DFT results

With r²SCAN + harmonic transition-state theory, we obtain for sulfur diffusing interstitially in Mo2C (Pbcn) (at rest S takes a site of C and pushes that atom out, in the fastest direction, along [001], under 1 bar of S2, as if the solution stayed dilute and no compound formed) (remark: not checked against measurements; the lowest interstitial has a host atom off its site, which may take a high barrier to reach; in the undisturbed crystal it would dissolve less, bind to vacancies more strongly and perhaps move faster; one saddle of the network is mostly a move of host atoms, with an assumed prefactor; reaching this path from the most stable site may cost more) a log₁₀ of the permeability Φ (atoms m⁻¹ s⁻¹) at 100 °C of -31.3, a log₁₀ of the permeability Φ (atoms m⁻¹ s⁻¹) at 400 °C of -9.8 and a log₁₀ of the permeability Φ (atoms m⁻¹ s⁻¹) at 800 °C of 0.3.

Calculations on the reaction Zr(MeCp)2(CH3)* → Zr(MeCp)(CH3)* + (MeCp)* on Al-terminated D023-ZrAl3(110) with harmonic transition-state theory on optB88-vdW//rev-vdW-DF2 (remark: the same calculation in rev-vdW-DF2 missed its lab check on barriers; the barrier may be far too high, as the path may not begin at the reactant's lowest pose; an earlier saddle may be higher) yield a decadic logarithm of the forward rate coefficient in s⁻¹ at 200 °C of 3.9, a decadic logarithm of the forward rate coefficient in s⁻¹ at 300 °C of 5.7, a decadic logarithm of the forward rate coefficient in s⁻¹ at 400 °C of 6.9 and a log10 of the backward rate constant in site⁻¹ s⁻¹ at 300 °C and unit coverages of 1.6.